Computed values

Compound	Space group	Case	Functional	Remark	Result
chalcopyrite-type CuPN₂	-	P-site Cr (CrP), 1 in 8	HSE06	-	length of lattice vector a 4.481 Å; lattice constant c 7.779 Å; mean dopant–neighbour distance over the 4 closest atoms 1.814 Å; ΔV_atom/V_atom 1.638 %
TiS	P-6m2	-	MS-PBEl	-	density of states within about 0.4 eV of the Fermi energy 0.258 states/eV per atom
Pd₂Se₃	R-3c, no. 167	neutral Pd monovacancy (VPd), 30-atom cell	OFR2	-	density of states within about 0.4 eV of the Fermi energy 0.521 states/eV per atom
La₄Pd₂Ag₅	P2/m, no. 10	(100)-oriented surface, 14.8 Å film	mBEEF	doubtful: it includes the strain energy of another functional's geometry	specific surface energy 0.78 J/m2
In₂Al₅GaTe₄S₄	Cm, no. 8	-	PET-OMAD-S+D3(BJ) (machine-learned potential)	-	volume 24.8 Å^3/atom
Sc4Al3N7	Cm	neutral Sc vacancy (site 1 of 4), 42-atom cell	r2SCAN+D3(BJ)-ATM	doubtful	total spin moment per cell 1.05 μ_B
MnGeCl4	C2/m	neutral Ge-on-Mn antisite, 36-atom cell, from the pure elements	rVV10	-	ΔE_f 0.67 eV
BaDy₂NiO₅	Immm, no. 71	(100)-oriented surface, 5.6 Å film	PBEsol	doubtful: the cells may be in different spin or electronic states, so their differences needn't come from the stated change	density of states within about 0.2 eV of the Fermi energy 1.419 states/eV per atom; spin polarization near E_F -97.40 %